At the r2SCAN level, Al3ZnPd12 (space group P4/mmm, no. 123) shows an electric field gradient V_zz at Zn of 0.47 ×10²¹ V/m², a quadrupole asymmetry parameter for zinc of 0.00, a Zn quadrupolar coupling constant C_Q (absolute value) of 1.40 MHz and a highest NQR transition frequency for Zn of 0.420 MHz.
At the r2SCAN level, VMo2B4 (space group Immm) shows an electric field gradient V_zz at V of 1.61 ×10²¹ V/m², a quadrupole asymmetry parameter for vanadium of 0.68, a V quadrupolar coupling constant C_Q (absolute value) of 2.03 MHz, a highest NQR transition frequency for V of 0.413 MHz, an electric field gradient V_zz at Mo of -2.97 ×10²¹ V/m² and a quadrupole asymmetry parameter for molybdenum of 0.04.
At the r2SCAN level, SrCa4Ag2 (space group P21/m) shows an electric field gradient V_zz at Sr of 1.79 ×10²¹ V/m², a quadrupole asymmetry parameter for strontium of 0.95, a Sr quadrupolar coupling constant C_Q (absolute value) of 13.2 MHz and a highest NQR transition frequency for Sr of 2.04 MHz.
According to r2SCAN, MgBa2C6O6N6 (space group R-3, no. 148) has an electric field gradient V_zz at Ba of 11.2 ×10²¹ V/m², a quadrupole asymmetry parameter for barium of 0.00, a Ba quadrupolar coupling constant C_Q (absolute value) of 64.0 MHz, a highest NQR transition frequency for Ba of 32.0 MHz, an electric field gradient V_zz at Mg of -0.49 ×10²¹ V/m² and a quadrupole asymmetry parameter for magnesium of 0.00.
At the r2SCAN+U level, FeBi25O39 (space group R3, no. 146) shows an electric field gradient V_zz at Fe of -2.80 ×10²¹ V/m² and a quadrupole asymmetry parameter for iron of 0.00.
According to r2SCAN, Cs2Al2O(AsO4)2 (space group P-1) has an electric field gradient V_zz at Cs of 7.68 ×10²¹ V/m², a quadrupole asymmetry parameter for cesium of 0.46, a Cs quadrupolar coupling constant C_Q (absolute value) of 0.637 MHz, a highest NQR transition frequency for Cs of 0.134 MHz, an electric field gradient V_zz at Al of -2.45 ×10²¹ V/m² and a quadrupole asymmetry parameter for aluminum of 0.03.
At the r2SCAN level, Ni4HoB (space group P6/mmm, no. 191) shows an electric field gradient V_zz at B of -0.59 ×10²¹ V/m², a quadrupole asymmetry parameter for boron of 0.00, a B quadrupolar coupling constant C_Q (absolute value) of 0.574 MHz and a highest NQR transition frequency for B of 0.287 MHz.
According to r2SCAN, CoReB (space group Pnma, no. 62) has an electric field gradient V_zz at Re of -11.2 ×10²¹ V/m², a quadrupole asymmetry parameter for rhenium of 0.99, a Re quadrupolar coupling constant C_Q (absolute value) of 524 MHz, a highest NQR transition frequency for Re of 139 MHz, an electric field gradient V_zz at Co of 2.97 ×10²¹ V/m² and a quadrupole asymmetry parameter for cobalt of 0.60.